Computed values

With RPBE on rescaled r2SCAN geometries, we obtain for a freestanding 0.62-nm-thick (111)-oriented thin film of copper (Cu) (Fm-3m) (number of atomic layers: 3, T: 300 K, transport axis: [1-21]) (remark: not checked against measurements) a ballistic conductance per width of 9.18 G₀/nm, a ballistic conductance per cross-sectional area of 1.12 ×10¹⁵ S/m², a ratio to the bulk's ballistic conductance per area of 1.04 and a ratio to the bulk's conductivity (at the same constant relaxation time) of 1.04.

With PBEsol on rescaled r2SCAN geometries, we obtain for a freestanding 0.63-nm-thick (110)-oriented thin film of ruthenium monoaluminide (RuAl) (Pm-3m) (number of atomic layers: 3, T: 300 K, transport axis: [001]) (remark: not checked against measurements) a ballistic conductance per width (Fermi level shifted by -0.2 eV) of 9.72 G₀/nm, a ballistic conductance per width (Fermi level shifted by -0.1 eV) of 9.01 G₀/nm, a ballistic conductance per width (Fermi level shifted by +0.1 eV) of 8.72 G₀/nm and a ballistic conductance per width (Fermi level shifted by +0.2 eV) of 7.98 G₀/nm.